TaAs (F4̄3m, #216) / PBEsol / density of states N(E) averaged over approximately E_F ± 0.2 eV: 1.110 states/eV per atom / total-energy difference E − E_I41md: 1182 meV atom⁻¹
TiPdTe2S2 (P2/m) / rev-vdW-DF2 / density of states N(E) averaged over approximately E_F ± 0.2 eV: 0.480 states/eV per atom
dhcp Mg, initial structure: P63/mmc / PBE (remark: doubtful) / density of states N(E) averaged over approximately E_F ± 0.2 eV: 0.463 states/eV per atom / ⟨v_F⟩: 8.995 10⁵ m/s
LaPt₂Ge₂ (I4/mmm, #139), P = 8 GPa / AM05 / density of states N(E) averaged over approximately E_F ± 0.2 eV: 0.608 states/eV per atom